* ordered YTlS0.5Se1.5 (P3m1), neutral V(S) center, 32-atom supercell: r2SCAN calculated widest gap near the Fermi level 0.828 eV, calculated gap between filled and empty levels 0.385 eV